| compound | space group | case | functional | net spin moment of the cell [μB] | largest spin moment on one atom [μB] |
|---|---|---|---|---|---|
| low-cristobalite aluminum phosphate | C2221 | point defect Zn(Al), 1 in 4 | r2SCAN | 1 | 0.129 |